Calculated properties

| Formula | Method | Remark | Reaction Gibbs free energy at 298 K and 1 bar [kJ mol⁻¹] | Reaction Gibbs free energy at 500 K and 1 bar [kJ mol⁻¹] | Reaction Gibbs free energy at 700 K and 1 bar [kJ mol⁻¹] |
|---|---|---|---|---|---|
| gas-phase reaction AlMeCl2 + H2O → AlMeCl(OH) + HCl | ωB97M-V//PBE0-D3(BJ) | not checked against measurements | 21 | 22 | 23 |